FeGaPd2 (P4/mmm) was studied in MS-PBEl, where its electronic density of states near the Fermi level (within about 0.2 eV) equals 0.530 states/eV per atom, its average electron speed at the Fermi level equals 2.988 10⁵ m/s, its electron spin polarization in an energy window around E_F equals -72.69 % and its largest local magnetic moment (spin contribution) equals 2.997 Bohr magnetons.
BiCHf2 (P6_3/mmc) was studied in PBEsol, where its bulk modulus B equals 140 GPa.